Relaxed structures from a DFT study of an adlayer of atomic O on Al/Ru-terminated RuAl(110)

They can include metastable forms and reference structures, such as a clean host or a free molecule. Learned potentials proposed many of the starting structures, and made any amorphous part.

A slab (Al32O14Ru32), relaxed in rev-vdW-DF2 with the first 32 atoms held:
78
Lattice="10.3674 0 0 -3.4558 9.7744 0 0 0 22.5" pbc="T T F"
Ru 0.864 1.222 6
Al 3.456 1.222 6
Ru 6.048 1.222 6
Al 8.639 1.222 6
Al 0 3.665 6
Ru 2.592 3.665 6
Al 5.184 3.665 6
Ru 7.776 3.665 6
Ru -0.864 6.109 6
Al 1.728 6.109 6
Ru 4.32 6.109 6
Al 6.912 6.109 6
Al -1.728 8.553 6
Ru 0.864 8.553 6
Al 3.456 8.553 6
Ru 6.048 8.553 6
Al 0 0 8.116
Ru 2.592 0 8.116
Al 5.184 0 8.116
Ru 7.776 0 8.116
Ru -0.864 2.444 8.116
Al 1.728 2.444 8.116
Ru 4.32 2.444 8.116
Al 6.912 2.444 8.116
Al -1.728 4.887 8.116
Ru 0.864 4.887 8.116
Al 3.456 4.887 8.116
Ru 6.048 4.887 8.116
Ru -2.592 7.331 8.116
Al 0 7.331 8.116
Ru 2.592 7.331 8.116
Al 5.184 7.331 8.116
Al 3.41 1.33 10.079
Al 8.594 1.33 10.079
Al -0.032 3.676 10.106
Al 5.152 3.675 10.106
Al 1.739 6.019 10.067
Al 6.923 6.019 10.067
Al -1.683 8.534 10.154
Al 3.5 8.534 10.154
Ru 0.867 1.172 10.335
Ru 6.051 1.172 10.334
Ru -0.88 6.128 10.292
Ru 4.304 6.128 10.292
Ru 2.558 3.665 10.386
Ru 7.742 3.665 10.386
Ru 0.921 8.643 10.515
Ru 6.104 8.642 10.514
Ru 2.901 0.035 12.136
Ru 8.085 0.035 12.136
Ru 1.912 7.207 12.133
Ru 7.095 7.207 12.133
Ru -0.813 2.403 12.184
Ru 4.37 2.404 12.184
Ru 0.712 4.82 12.284
Ru 5.895 4.82 12.284
Al 8.406 5.033 12.55
Al 1.611 2.405 12.591
Al 6.794 2.405 12.59
Al 3.222 5.033 12.551
O -2.11 8.854 13.232
O 3.074 8.854 13.232
O 2.988 1.654 13.389
O 8.172 1.654 13.388
O -0.742 4.031 13.376
O 4.442 4.031 13.376
O 0.587 6.456 13.382
O 5.771 6.456 13.382
Al 5.131 0.086 13.587
Al 10.314 0.086 13.588
O -2.01 6.384 13.723
O 3.174 6.384 13.725
Al -0.766 7.62 13.683
Al 4.418 7.621 13.685
O 0.451 1.716 13.799
O 5.635 1.716 13.799
O 0.301 8.963 14.13
O 5.485 8.963 14.133

A slab (Al32O16Ru32), relaxed in rev-vdW-DF2 with the first 32 atoms held:
80
Lattice="10.3674 0 0 -3.4558 9.7744 0 0 0 22.5" pbc="T T F"
Ru 0.864 1.222 6
Al 3.456 1.222 6
Ru 6.048 1.222 6
Al 8.639 1.222 6
Al 0 3.665 6
Ru 2.592 3.665 6
Al 5.184 3.665 6
Ru 7.776 3.665 6
Ru -0.864 6.109 6
Al 1.728 6.109 6
Ru 4.32 6.109 6
Al 6.912 6.109 6
Al -1.728 8.553 6
Ru 0.864 8.553 6
Al 3.456 8.553 6
Ru 6.048 8.553 6
Al 0 0 8.116
Ru 2.592 0 8.116
Al 5.184 0 8.116
Ru 7.776 0 8.116
Ru -0.864 2.444 8.116
Al 1.728 2.444 8.116
Ru 4.32 2.444 8.116
Al 6.912 2.444 8.116
Al -1.728 4.887 8.116
Ru 0.864 4.887 8.116
Al 3.456 4.887 8.116
Ru 6.048 4.887 8.116
Ru -2.592 7.331 8.116
Al 0 7.331 8.116
Ru 2.592 7.331 8.116
Al 5.184 7.331 8.116
Al 3.47 1.212 10.139
Al 5.198 3.655 10.138
Al 6.926 6.099 10.139
Al -1.714 8.542 10.139
Ru 6.097 1.187 10.24
Al 8.715 1.168 10.198
Al 0.076 3.612 10.198
Ru 7.825 3.631 10.239
Ru -0.814 6.074 10.239
Al 1.804 6.055 10.198
Ru 0.913 8.518 10.239
Al 3.532 8.499 10.199
Ru 0.92 1.182 10.33
Ru 2.647 3.626 10.33
Ru 4.375 6.07 10.33
Ru 6.103 8.514 10.33
Ru 4.56 2.274 12.152
Ru 6.288 4.717 12.152
Ru -2.352 7.161 12.152
Ru -0.624 9.604 12.152
Ru 6.862 0.645 12.391
Ru 8.588 3.091 12.392
Ru -0.051 5.534 12.391
Ru 1.677 7.978 12.392
Al 10.207 0.111 12.704
Al 1.57 2.556 12.703
Al 3.296 5 12.704
Al 5.025 7.445 12.704
O 0.016 1.821 13.169
O 1.743 4.265 13.174
O 3.471 6.709 13.171
O 5.199 9.153 13.178
O 2.989 1.552 13.349
O 4.717 3.996 13.349
O 6.445 6.439 13.348
O -2.195 8.883 13.349
O 7.178 2.254 13.556
O -1.461 4.699 13.557
O 0.267 7.142 13.557
O 1.995 9.586 13.557
Al 4.198 0.698 14.65
Al 7.653 5.585 14.65
Al 5.926 3.141 14.65
Al -0.986 8.028 14.65
O 4.984 1.974 15.413
O 6.712 4.418 15.412
O -1.928 6.862 15.413
O -0.199 9.305 15.413

A slab (Al32O16Ru32), relaxed in rev-vdW-DF2 with the first 32 atoms held:
80
Lattice="10.3674 0 0 -3.4558 9.7744 0 0 0 22.5" pbc="T T F"
Ru 0.864 1.222 6
Al 3.456 1.222 6
Ru 6.048 1.222 6
Al 8.639 1.222 6
Al 0 3.665 6
Ru 2.592 3.665 6
Al 5.184 3.665 6
Ru 7.776 3.665 6
Ru -0.864 6.109 6
Al 1.728 6.109 6
Ru 4.32 6.109 6
Al 6.912 6.109 6
Al -1.728 8.553 6
Ru 0.864 8.553 6
Al 3.456 8.553 6
Ru 6.048 8.553 6
Al 0 0 8.116
Ru 2.592 0 8.116
Al 5.184 0 8.116
Ru 7.776 0 8.116
Ru -0.864 2.444 8.116
Al 1.728 2.444 8.116
Ru 4.32 2.444 8.116
Al 6.912 2.444 8.116
Al -1.728 4.887 8.116
Ru 0.864 4.887 8.116
Al 3.456 4.887 8.116
Ru 6.048 4.887 8.116
Ru -2.592 7.331 8.116
Al 0 7.331 8.116
Ru 2.592 7.331 8.116
Al 5.184 7.331 8.116
Al 3.55 1.154 10.066
Al 8.734 1.155 10.065
Al 0.098 3.596 10.065
Al 5.281 3.596 10.064
Al 1.822 6.042 10.065
Al 7.006 6.043 10.064
Al -1.629 8.484 10.065
Al 3.555 8.482 10.064
Ru 0.932 1.171 10.417
Ru 6.116 1.17 10.417
Ru 2.662 3.618 10.417
Ru 7.846 3.619 10.415
Ru -0.796 6.058 10.416
Ru 4.389 6.057 10.418
Ru 0.935 8.505 10.417
Ru 6.12 8.506 10.418
Ru 2.546 0.029 12.099
Ru 7.731 0.029 12.098
Ru 4.276 2.476 12.098
Ru 9.461 2.476 12.1
Ru 0.82 4.916 12.1
Ru 6.003 4.918 12.099
Ru 2.55 7.362 12.098
Ru 7.733 7.363 12.098
O 4.139 0.738 13.145
O 9.323 0.738 13.146
O 0.685 3.181 13.148
O 5.869 3.182 13.147
O 2.414 5.624 13.145
O 7.596 5.626 13.146
O -1.042 8.066 13.145
O 4.143 8.067 13.146
Al 2.054 2.213 13.6
Al 7.235 2.215 13.603
Al -1.406 4.66 13.605
Al 3.78 4.66 13.607
Al 0.326 7.101 13.6
Al 5.509 7.101 13.607
Al -3.135 9.547 13.606
Al 2.049 9.547 13.603
O 1.633 0.678 14.216
O 6.815 0.678 14.217
O 3.361 3.122 14.216
O 8.543 3.123 14.219
O -0.095 5.565 14.217
O 5.09 5.565 14.223
O 1.634 8.009 14.216
O 6.815 8.011 14.222

A slab (Al32O16Ru32), relaxed in rev-vdW-DF2 with the first 32 atoms held:
80
Lattice="10.3674 0 0 -3.4558 9.7744 0 0 0 22.5" pbc="T T F"
Ru 0.864 1.222 6
Al 3.456 1.222 6
Ru 6.048 1.222 6
Al 8.639 1.222 6
Al 0 3.665 6
Ru 2.592 3.665 6
Al 5.184 3.665 6
Ru 7.776 3.665 6
Ru -0.864 6.109 6
Al 1.728 6.109 6
Ru 4.32 6.109 6
Al 6.912 6.109 6
Al -1.728 8.553 6
Ru 0.864 8.553 6
Al 3.456 8.553 6
Ru 6.048 8.553 6
Al 0 0 8.116
Ru 2.592 0 8.116
Al 5.184 0 8.116
Ru 7.776 0 8.116
Ru -0.864 2.444 8.116
Al 1.728 2.444 8.116
Ru 4.32 2.444 8.116
Al 6.912 2.444 8.116
Al -1.728 4.887 8.116
Ru 0.864 4.887 8.116
Al 3.456 4.887 8.116
Ru 6.048 4.887 8.116
Ru -2.592 7.331 8.116
Al 0 7.331 8.116
Ru 2.592 7.331 8.116
Al 5.184 7.331 8.116
Al 3.47 1.212 10.139
Al 5.197 3.655 10.138
Al 6.926 6.1 10.138
Al -1.714 8.543 10.139
Ru 6.097 1.187 10.24
Al 8.716 1.168 10.197
Al 0.076 3.611 10.197
Ru 7.824 3.631 10.24
Ru -0.814 6.074 10.24
Al 1.805 6.054 10.198
Ru 0.914 8.518 10.24
Al 3.533 8.499 10.197
Ru 0.919 1.183 10.33
Ru 2.646 3.626 10.331
Ru 4.375 6.07 10.33
Ru 6.103 8.515 10.331
Ru 4.559 2.274 12.152
Ru 6.285 4.72 12.15
Ru -2.352 7.162 12.152
Ru -0.623 9.604 12.152
Ru 6.869 0.641 12.388
Ru 8.596 3.086 12.388
Ru -0.042 5.527 12.388
Ru 1.686 7.972 12.388
Al 10.211 0.111 12.705
Al 1.571 2.555 12.706
Al 3.298 4.998 12.705
Al 5.027 7.442 12.705
O 0.018 1.82 13.177
O 1.746 4.264 13.178
O 3.474 6.707 13.175
O 5.202 9.151 13.176
O 2.991 1.55 13.351
O 4.719 3.994 13.35
O 6.447 6.438 13.351
O -2.192 8.882 13.351
O 7.183 2.252 13.55
O -1.457 4.696 13.55
O 0.272 7.138 13.55
O 2 9.583 13.55
Al 4.204 0.693 14.646
Al 5.931 3.137 14.646
Al 7.659 5.581 14.646
Al -0.979 8.024 14.646
O 4.993 1.968 15.409
O 6.72 4.412 15.409
O -1.918 6.855 15.409
O -0.19 9.298 15.409

A slab (Al32O16Ru32), relaxed in rev-vdW-DF2 with the first 32 atoms held:
80
Lattice="10.3674 0 0 -3.4558 9.7744 0 0 0 22.5" pbc="T T F"
Ru 0.864 1.222 6
Al 3.456 1.222 6
Ru 6.048 1.222 6
Al 8.639 1.222 6
Al 0 3.665 6
Ru 2.592 3.665 6
Al 5.184 3.665 6
Ru 7.776 3.665 6
Ru -0.864 6.109 6
Al 1.728 6.109 6
Ru 4.32 6.109 6
Al 6.912 6.109 6
Al -1.728 8.553 6
Ru 0.864 8.553 6
Al 3.456 8.553 6
Ru 6.048 8.553 6
Al 0 0 8.116
Ru 2.592 0 8.116
Al 5.184 0 8.116
Ru 7.776 0 8.116
Ru -0.864 2.444 8.116
Al 1.728 2.444 8.116
Ru 4.32 2.444 8.116
Al 6.912 2.444 8.116
Al -1.728 4.887 8.116
Ru 0.864 4.887 8.116
Al 3.456 4.887 8.116
Ru 6.048 4.887 8.116
Ru -2.592 7.331 8.116
Al 0 7.331 8.116
Ru 2.592 7.331 8.116
Al 5.184 7.331 8.116
Al 3.47 1.212 10.139
Al 5.197 3.656 10.139
Al 6.925 6.1 10.139
Al -1.714 8.543 10.139
Ru 6.096 1.188 10.239
Al 8.715 1.169 10.199
Al 0.075 3.612 10.199
Ru 7.824 3.631 10.239
Ru -0.816 6.075 10.239
Al 1.803 6.056 10.199
Ru 0.912 8.518 10.239
Al 3.531 8.5 10.199
Ru 0.918 1.184 10.329
Ru 2.646 3.627 10.33
Ru 4.374 6.071 10.33
Ru 6.102 8.514 10.33
Ru 4.557 2.275 12.152
Ru 6.284 4.719 12.151
Ru -2.354 7.163 12.152
Ru -0.626 9.606 12.153
Ru 6.862 0.646 12.389
Ru 8.592 3.089 12.39
Ru -0.05 5.532 12.39
Ru 1.678 7.977 12.389
Al 10.205 0.115 12.705
Al 1.565 2.558 12.705
Al 3.293 5.002 12.705
Al 5.021 7.446 12.704
O 0.013 1.823 13.179
O 1.741 4.267 13.178
O 3.469 6.711 13.176
O 5.197 9.155 13.177
O 2.987 1.553 13.349
O 4.715 3.997 13.347
O 6.442 6.441 13.347
O -2.197 8.884 13.348
O 7.181 2.254 13.554
O -1.46 4.698 13.555
O 0.268 7.141 13.554
O 1.996 9.585 13.554
Al 4.2 0.696 14.646
Al 5.928 3.139 14.646
Al 7.654 5.584 14.646
Al -0.984 8.026 14.646
O 4.987 1.973 15.409
O 6.712 4.417 15.409
O -1.927 6.86 15.409
O -0.197 9.303 15.408
